formula	system	functional	remark	result
Hf(MeCp)2Me(OMe) adsorbed on amorphous Si2N2O with 1.7 NH2, 3.4 OH and 3.4 NH per nm²	0.85 intact molecules per nm²	r²SCAN+rVV10	one small patch, and a learned potential made the glass; the surface is metastable, as it has a lower form	net Bader charge on the adsorbate 0.02 e; vacuum level shift on adsorption -0.42 eV
C2H6/α-quartz SiO2(0001) (bare, Si–O–Si-terminated)	0.70 intact molecules per nm²	r²SCAN+rVV10	-	net Bader charge on the adsorbate 0.00 e; vacuum level shift on adsorption 0.00 eV
SiH2CH3_ad on the Si termination of tetragonal MoSi2(112) already bearing F adatoms at an areal density of 14.5 nm⁻²	cell cross-section 1.24 nm^2	rev-vdW-DF2	the surface itself rearranges; the layer has a lower arrangement that the search missed; may include a further rebuilding of the surface	net Bader charge on the adsorbate 0.39 e; work function change on adsorption -0.58 eV; highest harmonic wavenumber of the adsorbate 3081 cm-1
atomic C adsorbed on Si-terminated CoSi2(111) precovered with 3.6 CO per nm²	1.12 nm² cell	rev-vdW-DF2	-	net Bader charge on the adsorbate -1.66 e; work function change on adsorption 0.05 eV; highest harmonic wavenumber of the adsorbate 719 cm-1
RhCl adsorbed on Rh(111) precovered with 4.0 CO per nm²	1.01 nm² cell	rev-vdW-DF2	-	net Bader charge on the adsorbate 0.05 e; work function change on adsorption -0.48 eV; highest harmonic wavenumber of the adsorbate 292 cm-1
Mo(PF3)2 adsorbed on the (110) facet of Mo3Si with Si as the terminating layer	-	rev-vdW-DF2	-	net Bader charge on the adsorbate -0.09 e; work function change on adsorption (one adsorbate per 1.35 nm²) 0.49 eV; highest harmonic wavenumber of the adsorbate 825 cm-1
Si2H6* on F-precovered Ir(111), 7.8 F nm⁻²	cell cross-section 1.03 nm^2	rev-vdW-DF2	an adsorbed state may be short-lived; only a state on top of the layer, and a chemisorbed one may have been missed; it may split as it lands	net Bader charge on the adsorbate 0.21 e; work function change on adsorption -0.58 eV; highest harmonic wavenumber of the adsorbate 2190 cm-1
HCl on bare C-type (bixbyite) Y2O3(111)	0.52 intact molecules per nm²	r²SCAN+rVV10	at best metastable, as a reacted form is lower in r2SCAN+rVV10	net Bader charge on the adsorbate -0.01 e; vacuum level shift on adsorption -0.17 eV